Compound, Symmetry, Method, Remark, Result
InNb₄O₅F, P4/mmm, r²SCAN, "metallic, and in good metals electrons carry most of the heat", B/G 1.86; longitudinal sound velocity vL 6.47 km s⁻¹; transverse elastic wave velocity vt 3.62 km s⁻¹; mean sound speed 4.03 km s⁻¹; Debye temperature 504 K; theoretical minimum κL 1.3 W/mK
NiH₃IO₆·6H₂O, Pc, r²SCAN+rVV10, -, spontaneous magnetization 0.10 T
AlSb₂Se₂Cl₄, P-1, r²SCAN+rVV10, -, dE_g/dP -64.3 meV/GPa; calculated dE_g/d ln V 0.87 eV; calculated change in the smallest direct energy gap per unit volumetric strain 0.53 eV; modulus of hydrostatic compression 13.6 GPa
Sr₃La₄O₉, Cc, r²SCAN, -, C11 143 GPa; C12 78.3 GPa; C13 50.4 GPa; C22 162 GPa; C23 72.3 GPa; C33 193 GPa